Calculated properties

Calculations on the gas-phase electron-impact dissociative ionization e + SiH2BrI → SiH2Br⁺ + I + 2e with B2GP-PLYP-D3(BJ)//ωB97X-D3(BJ) (remark: not checked against measurements) yield a thermochemical threshold energy at 0 K of 10.83 eV.
Calculations on an O atom (bonded to 3 Zn; 3.15 Å from the defect) at interstitial H (charge -1; as a hydroxyl; nearest metals Ga at 2.4 Å, Zn at 2.5 Å, Zn at 2.5 Å, Zn at 2.6 Å and Zn at 3.0 Å) in amorphous Ga-Zn-O with Ga:Zn = 1:5 with HSE06 on r²SCAN geometries (remark: such values missed their lab check; a learned potential made the glass; it may ionize in a larger cell; metals trap two of the electrons, and in HSE06 such forms are almost never as stable as charge +1; includes a lasting rearrangement of the glass) yield a quadrupole coupling C_Q of ¹⁷O of 4.48 MHz.
Calculations on one He atom in SiO2 (amorphous, low density) (at one cell's lowest site, centred 3.04 Å from the nearest atom of the undisturbed glass, closest contact He to O 3.04 Å, at rest) with r²SCAN+rVV10 (remark: the glass is a bond-switching model) yield a harmonic wavenumber of the guest with the glass held still (highest mode) of 110 cm-1.
Calculations on the gas-phase dissociative electron attachment e⁻ + Mo(CO)3(CNMe) → Mo(CO)3⁻ + CNMe (CNMe: methyl isocyanide) with B2GP-PLYP-D3(BJ)//ωB97X-D3(BJ) (remark: not checked against measurements) yield a thermochemical threshold energy at 0 K of 0.55 eV.
With B2GP-PLYP-D3(BJ)//ωB97X-D3(BJ), we obtain for gaseous Ga(vinyl) (name: vinylgallium) (remark: not checked against measurements; more diffuse functions might bind the anion more; the ion is at best metastable) an adiabatic electron affinity of 0.01 eV and an anion vertical detachment energy of 0.03 eV.
With r²SCAN+rVV10, we obtain for a C atom (bonded to 3 F and C; one of 2 alike) of intact adsorbed hexafluoroacetylacetone (enol) on clean (-111)-oriented monoclinic HfO2 surface (coverage 0.76 per nm²) (remark: at best metastable, as a reacted form is lower) a shortest bond length C-F of 1.34 Å, a longest bond length C-F of 1.35 Å, a bond length C-C of 1.55 Å and a height above the adsorbate-free surface's top heavy atom of 2.1 Å.
Calculations on a suspended (111)-oriented film, 1.15 nm in thickness, of cubic Al (Fm-3m) (5 atomic layers, with 7.3 Cl atoms/nm² adsorbed in an ordered layer on the top face) with RPBE on rescaled r²SCAN geometries yield a density of states at the Fermi level (per atom of the conductor) of 0.406 states/(eV atom).
With ωB97M-V/SMD//B3LYP-D4 with no outer waters, we obtain for the aqueous equilibrium [Cr(H2O)6]³⁺ + C2H7NO ⇌ [Cr(C2H7NO)(H2O)5]³⁺ + H2O (ligand, in any protonation state: ethanolamine) (remark: this method missed its lab check; the method's mean absolute error on like measurements is 8.1 log units) a log10 of the binding constant at 25 °C of 10.6 and a standard Gibbs energy of reaction at 25 °C of -60.7 kJ/mol.
With HSE, we obtain for amorphous In-Ga-O (In:Ga = 1:2) (remark: a learned potential made the glass) a share of the highest filled state on In of 3 %, a share of the highest filled state on Ga of 3 % and a share of the highest filled state on O of 95 %.
With PBE0-D3(BJ)//ωB97X-D3(BJ), we obtain for the gas-phase dissociative ionization e⁻ + InMe2(dmp) → InMe(dmp)⁺ + CH3 + 2 e⁻ (dmp: 3-dimethylaminopropyl) (remark: not checked against measurements) a thermochemical threshold energy at 0 K of 7.58 eV.
Calculations on the reaction O-H* + Hf(NO3)4 → O-Hf(NO3)3* + HNO3 on amorphous MoO3, OH coverage 4.1 nm⁻² (native MoOx model) (1.46 nm² cell, gas at 10 Pa) with transition-state theory on HSE06-D3(BJ)//r²SCAN+rVV10 (remark: r2SCAN+rVV10 missed its lab check on sticking probabilities; a structure isn't fully relaxed; one patch of a glass that a learned potential made) yield a log10 of the net rate per site in s⁻¹, ignoring competing reactions (150 °C) of 1.9, a log10 of the net rate per site in s⁻¹, ignoring competing reactions (250 °C) of 1.4, a log10 of the net rate per site in s⁻¹, ignoring competing reactions (350 °C) of 1.0 and a log10 of the net rate per site in s⁻¹, ignoring competing reactions (450 °C) of 0.8.
With r²SCAN, we obtain for an O atom (bonded to 2 In and 1 Zn; 2.63 Å from the defect) at an O vacancy (charge +2; the missing O was bonded to 2 In and 2 Zn; nearest metals In at 2.2 Å, Zn at 2.5 Å, Zn at 2.5 Å, In at 2.7 Å and In at 3.2 Å) in amorphous In-Zn oxide (In:Zn = 1:3) (remark: such values missed their lab check; a learned potential made the glass) a quadrupole coupling C_Q of ¹⁷O of 3.05 MHz and a field-gradient asymmetry η of 0.36.
Calculations on a free-standing (110) film of 6 cation layers cut from tetragonal (P42/nmc) ZrO2 (indexed on a 3.6 × 3.6 × 5.2 Å cell, bare) with one-shot HSE06 on r²SCAN+rVV10 orbitals and geometries (remark: not checked against measurements; it may have no barrier to the lower form; only metastable) yield a surface energy (mean of both faces) of 1.78 J/m² and an energy relative to the bulk monoclinic (P21/c) phase of 587.8 meV per cation.
With r²SCAN, we obtain for a Zn atom (bonded to 4 O; 2.56 Å from the defect) at an O vacancy holding two H (charge +2; as one H on metal and a hydroxyl; the missing O was bonded to 1 In and 3 Zn; nearest metals In at 2.0 Å, Zn at 2.1 Å, Zn at 2.3 Å, Zn at 2.8 Å and Zn at 3.1 Å) in amorphous oxide with a metal composition of In:Ga:Zn = 3:1:1 (remark: such values missed their lab check; a learned potential made the glass) a quadrupole coupling C_Q of ⁶⁷Zn of 8.4 MHz and a field-gradient asymmetry η of 0.45.
Calculations on gaseous AsH(OEt) (name: ethoxohydridoarsenic) with ωB97M-V//ωB97X-D3(BJ) (remark: not checked against measurements) yield an adiabatic ionization energy of 7.76 eV.
With detailed balance with unit sticking on optB88-vdW//rev-vdW-DF2, we obtain for cyclo[C(CHCH2)CHCHCHCHCH](ads) on Ru(10-15) (remark: the same calculation in rev-vdW-DF2 missed its lab check on binding energies) a log10 of the desorption rate constant in s⁻¹ (200 °C) of -19.9, a log10 of the desorption rate constant in s⁻¹ (300 °C) of -13.1 and a log10 of the desorption rate constant in s⁻¹ (400 °C) of -8.3.